Hg₂PBr (R3m, rhombohedral) was studied in PBEsol, where its density of states within about 0.2 eV of the Fermi energy equals 0.137 states/eV per atom.
Within optB88-vdW, TaVS5 (I4mm) (at 3 GPa) is found to have a density of states within about 0.2 eV of the Fermi energy of 0.569 states/eV per atom.
Within PBE, β-Sn-type indium monoantimonide (biaxially strained by +1.6% in the (001) plane, cell otherwise fixed) is found to have a density of states within about 0.2 eV of the Fermi energy of 0.422 states/eV per atom and a Fermi-surface average of vF of 11.78 10⁵ m/s.
A 2D slab of Re₂S₃Se was studied in r2SCAN, where its density of states within about 0.2 eV of the Fermi energy equals 0.236 states/eV per atom.